DFT-PBEsol gives TiHfPbCaO6 (space group No. 6) (at 6 GPa) (remark: doubtful: the cells may differ in a second way, such as a distortion that only some of them made, so their differences needn't come from the stated change) a mean electron mass of 0.81 m_e. MEAM (force field) predicts that hcp Ni (space group P63/mmc) (+1.6% uniaxial strain along [1-100]) has a lowest optical phonon at the zone centre (negative if imaginary) of 157.3 cm⁻¹.